DFT results

formula & system & functional & remark & C_Q (e²qQ/h) of ¹⁷O [MHz] \\
\hline
a-InGaZnO4 (low density, 4.75 g/cc) & O atom (bonded to 1 In and 2 Ga; 2.74 Å from the defect) at an O vacancy holding two H (charge 0; as two H on metals; the missing O was bonded to 1 Ga and 2 Zn; nearest metals Ga at 1.8 Å, Zn at 2.0 Å, Zn at 2.8 Å, In at 2.9 Å and Ga at 3.7 Å) & HSE06 on r2SCAN geometries & such values missed their lab check; a learned potential made the glass & 4.70 \\